Simulation summary

Crystal  Space group  Method  Remark  Average ε_∞  Average lattice thermal conductivity at 300 K [W/(m·K)]  Lattice contribution to the thermal conductivity normal to the c axis at 300 K [W/(m·K)]  c-axis lattice thermal conductivity at 300 K [W/(m·K)]  Isotropic average of the lattice thermal conductivity tensor at 300 K in the absence of isotopic disorder [W/(m·K)]  Directionally averaged long-wavelength refractive index
CdZn₂Te₃ (cadmium zinc telluride)  P31m, trigonal  PBEsol  doubtful  8.788  5.781  5.691  5.963  5.903  2.965